DFT results

Within HSE06 hybrid DFT, Y2PdPtAs2 (Pmc21) is found to have a calculated energy band gap of 0.00 eV.
Within HISS, Ti₂Te (#139) is found to have a calculated energy band gap of 0.00 eV.
Within r2SCAN meta-GGA, Ca₂BiSb (#160) is found to have a calculated energy band gap of 0.00 eV.
Within DFT (PBEsol), the (11-20) surface of La3N2S (P-3m1) (5.7 Å film) is found to have a calculated energy band gap of 0.00 eV.